First-principles data

r²SCAN predicts that S on the Ni site at the (101) twin boundary in MnP-type NiSi (GB solute coverage = 0.99 atoms nm⁻²) (remark: not checked against measurements; a lower structure may exist) has a segregation energy from the same sort of site in bulk NiSi (negative if bound) (most stable site) of -1.84 eV.